{"compound": "the gas-phase dissociative electron attachment e⁻ + CF3CHFCHF2 → CF3CHFCHF + F⁻", "system": "parent molecule: 1,1,1,2,3,3-hexafluoropropane", "method": "ωB97M-V//ωB97X-D3(BJ)", "remark": "not checked against measurements", "thermochemical threshold energy at 0 K [eV]": 1.65}
{"compound": "α-cristobalite SiO2(101) with 4.9 single silanols per nm²", "system": "etch step F2(g) → F (near the surface, with no covalent bond to it) + F (on the site's own Si), with none of the surface's bonds parted, where F isn't free, but shares its unpaired electron with O, 2.1 Å away (the first reaction of F2 near the Si-O back bond of (*O)3SiF), 1.63 nm² cell", "method": "rev-vdW-DF2//r²SCAN+rVV10", "remark": "r2SCAN+rVV10 missed its lab check on barriers; a lower path may exist; a spin crossing wasn't calculated; another bond may react more easily", "activation barrier (from the adsorbed state) [eV]": 1.05, "transition-state energy (relative to the separated reactants) [eV]": 0.90, "overall barrier (largest rise from any state to a later one) [eV]": 1.05}
{"compound": "a-InGaZnO (In:Ga:Zn = 5:1:6)", "system": "O atom (bonded to 3 In and 1 Zn; 3.99 Å from the defect) at interstitial H (charge -1; as H on metal; nearest metals In at 1.9 Å, In at 1.9 Å, In at 2.8 Å, Zn at 3.0 Å and Zn at 3.2 Å)", "method": "HSE06 on r²SCAN geometries", "remark": "such values missed their lab check; a learned potential made the glass; usually not the lowest form at this charge", "quadrupole coupling C_Q of ¹⁷O [MHz]": -1.84}
{"compound": "ceria", "space_group": "No. 225", "system": "cleavage fracture on (111) planes, fluorite structure, cleaved between atomic layers 1.57 Å apart, both surfaces O-terminated", "method": "r²SCAN+rVV10 on r²SCAN geometries", "remark": "not checked against measurements", "relaxed work of separation (both faces together, in the 1×1 cell) [J/m²]": 2.13, "rigid work of separation (both faces together, unrelaxed) [J/m²]": 2.16, "peak traction (in rigid separation, estimated at r2SCAN's peak opening) [GPa]": 16.2}
{"compound": "gaseous Ta(NEt)(OiPr)3", "method": "PBE0-D3(BJ)", "Ta-N distance (centre to ligand) [Å]": 1.770, "Ta-O distance (centre to ligand) [Å]": 1.896, "intrinsic atomic orbital charge on the central Ta [e]": 1.60, "Bader charge on the central Ta [e]": 2.75}
{"compound": "gaseous W(CO)4(NCMe)", "system": "name: (acetonitrile)tetracarbonyltungsten", "method": "ωB97X-D3(BJ)", "shortest W-C distance (center to ligand) [Å]": 1.931, "longest W-C distance (center to ligand) [Å]": 2.048, "W-N distance [Å]": 2.187, "smallest C-W-C angle [degrees]": 87, "largest C-W-C angle [degrees]": 173, "smallest C-W-N angle [degrees]": 93}
{"compound": "underdense amorphous InGaZnO4 of density 5.53 g/cm³", "system": "O atom (bonded to 1 In and 2 Ga; 3.22 Å from the defect) at interstitial H (charge -1; as a hydroxyl; nearest metals Ga at 2.4 Å, Zn at 2.5 Å, Ga at 2.7 Å, In at 2.9 Å and Zn at 3.0 Å)", "method": "LAK on r²SCAN geometries", "remark": "such values missed their lab check; a learned potential made the glass; metals trap two of the electrons, and in HSE06 such forms are almost never as stable as charge +1; includes a lasting rearrangement of the glass", "quadrupole coupling C_Q of ¹⁷O [MHz]": 5.39}
{"compound": "aqueous cleavage of the Si-Si bond of Si(SiH3)(PH2)(OH)-SiH3 (a cluster model of silicon with phosphorus) by water", "system": "+3 explicit H2O, pure H2O, associative", "method": "LC-ωPBE-D3(BJ)/SMD//B3LYP-D4", "remark": "this method missed its lab check; in ωB97M-V/SMD it lies below a neighboring minimum, so is no barrier from that side", "Gibbs energy of the first transition state relative to the separated reactants (Si-O forms and 2 H transfers, 25 °C) [kJ/mol]": 96.9}
{"compound": "gas-phase reaction Si(OEt)4 + NH3 → Si(NH2)(OEt)3 + EtOH", "method": "PBE0-D3(BJ)", "remark": "not checked against measurements; the barrier from the reactants' complex may be much higher", "activation enthalpy at 298 K (one step, from separated reactants) [kJ/mol]": 107.8, "activation entropy at 298 K and 1 bar (one step, from separated reactants) [J/(mol K)]": -160}
{"compound": "cubic diamond (carbon)", "system": "substitutional potassium dopant, defect charge +1, spin moment 2 μ_B, concentration 1·10²⁰ cm⁻³, neglecting scattering by free electrons and holes", "method": "PBEsol (partly with r²SCAN force constants) + T-matrix and Boltzmann transport", "remark": "the same calculation in r2SCAN missed its lab check on dopants that give free carriers; leaves out scattering by the defect's spin or reorientation; from a small supercell, whose images affect the defect strongly; rough, as it relaxed to another structure than r2SCAN's; that move may be an artifact of one k-point; rough, as its distortion may be an artifact of one k-point", "reduction of the lattice thermal conductivity at 300 K [%]": 78, "added thermal resistivity at 300 K [m K/kW]": 1.5}
{"compound": "reaction SnH3(SH)(g) + e⁻ → SnH3⁺(g) + SH(g) + 2e⁻", "method": "ωB97M-V//ωB97X-D3(BJ)", "remark": "not checked against measurements", "thermochemical threshold energy at 0 K [eV]": 10.66}
{"compound": "clean Co(0001)", "system": "reaction Ru(tmm)(CO)3 → C7H5O3Ru* + H* (by C-H scission; Ru(tmm)(CO)3 = tricarbonyl(trimethylenemethane)ruthenium) at a full inhibitor layer of acetylacetone (enol) (bound by Hacac → C5H7O2* + ½ H2; 2.7 per nm²), less one molecule per cell,, 1.47 nm² supercell", "method": "rev-vdW-DF2//r²SCAN+rVV10", "remark": "not checked against measurements; an unconfirmed saddle; the inhibitors move aside, over an unknown barrier", "transition-state energy (relative to the separated reactants) [eV]": -1.34, "activation barrier (from the adsorbed state) [eV]": 0.75, "shift of the transition-state energy by the inhibitor (inhibited less uninhibited surface, each at its best site) [eV]": 0.84}
{"compound": "amorphous Si3N4 surface terminated with 4.3 NH2 and 4.3 NH per nm²", "system": "etch step (*N)2(*NH)Si(NH2) + HF(g) + HF(g) → (*N)(*NH)SiF(NH2) + *NH + HF(g) (HF breaking the Si-N back bond (to *N), with a second HF as the proton's relay), scission of the 1.81 Å bond at the Si with starting Si-N bonds of 1.71, 1.71, 1.81 and 1.85 Å, in-plane cell area 1.16 nm²", "method": "transition-state theory on RPBE//r²SCAN+rVV10", "remark": "r2SCAN+rVV10 missed its lab check on barriers; a higher saddle may lie on the way; a lower adsorbed state, with the proton already passed, may exist; a proton is already shared or passed in the adsorbed state; its edge-sharing tetrahedra may be unusually reactive; one patch of a glass that a learned potential made; one site of one small amorphous model; the surface is metastable, as it has a lower form", "log10 of the rate constant of crossing the barrier in s⁻¹ (from the adsorbed state, 25 °C)": -15.2, "log10 of the rate constant of crossing the barrier in s⁻¹ (from the adsorbed state, 250 °C)": -3.3, "log10 of the rate constant of crossing the barrier in s⁻¹ (from the adsorbed state, 600 °C)": 3.0}
{"compound": "In at the Σ7 (21-30)[0001] symmetric tilt grain boundary in hcp Ru", "system": "one solute atom per 0.61 nm²", "method": "GGA-PBEsol", "remark": "the same calculation in r2SCAN missed its lab check", "segregation energy from a substitutional site in bulk Ru (negative if bound) (most stable site) [eV]": -1.85}
{"compound": "gaseous WF3Cl2⁺", "system": "singlet, cation of: dichlorotrifluorotungsten", "method": "ωB97X-D3(BJ)", "smallest F-W-F angle [degrees]": 86, "largest F-W-F angle [degrees]": 171}
{"compound": "reaction NiCp2* → Ni(Cp)* + (Cp)* on Ni/Si-terminated NiSi(111) precovered with 1.9 (Cp) per nm²", "system": "surface cell area 1.54 nm²", "method": "harmonic transition-state theory on optB88-vdW//rev-vdW-DF2", "remark": "the same calculation in rev-vdW-DF2 missed its lab check on clean surfaces' barriers; any barrier to entering the layer is left out; DFT didn't follow the whole path; may be too fast, as any rise to the separated fragments isn't counted", "log10 of the reaction probability per collision from the gas (300 °C, if the layer doesn't block it)": -3.0}